Simulation summary

| Formula | Case | Method | Remark | Result |
|---|---|---|---|---|
| interstitial oxygen at the (114)/[1-10] symmetric tilt boundary in WSi$_2$ (C11b structure) | solute concentration at the boundary of 1 atom/0.82 nm² | r2SCAN | not checked against measurements | Rice-Wang change in the work of separation per solute atom (negative if embrittling) (solute at its most stable site on either fracture surface) -2.32 eV; change in the work of separation per area (solute at its most stable site on either fracture surface) -0.46 J/m² |
| Hf_i in amorphous W$_{39}$Si$_{23}$N$_{38}$ | largest-void insertion with ionic relaxation, mean of the per-site values | RPBE on r2SCAN geometries | the same calculation in r2SCAN missed its lab check; a learned potential made the glass; the glass settled further at some sites; other atoms move most in some hops; some hops don't start from their lowest state; single hops understate the barrier to diffusion | barrier of the easiest single hop 1.77 eV |